DFT results

With GGA-PBEsol, we obtain for triclinic ordered In4Ge0.5Si0.5O8 [P-1, No. 2] (at 2 GPa) a lattice constant a of 6.373 angstrom, a length of lattice vector b of 6.583 angstrom, a cell parameter along the c axis of 8.309 angstrom, a mass per unit volume of 6.387 g/cm3, an average nearest-neighbour interatomic distance of 1.970 angstrom and a smallest first-neighbour distance of oxygen of 1.743 angstrom. Calculations on trigonal ordered WVSe1.5Te2.5 [P3m1, No. 156] (FM state) with rev-vdW-DF2 yield a lattice constant a of 3.465 angstrom, a cell parameter along the c axis of 26.93 angstrom, a mass per unit volume of 7.973 g/cm3 and an average nearest-neighbour interatomic distance of 2.620 angstrom.